DFT results

Pb7SnS6Se2 [C2/m], (100) biaxial strain, ε = -0.5% / GW (G0W0 from r2SCAN) / theoretical smallest direct gap 0.493 eV